monoclinic Ag3 Al7 (C2/m)
functional: DFT-r2SCAN
closest atom–atom distance: 2.787 Å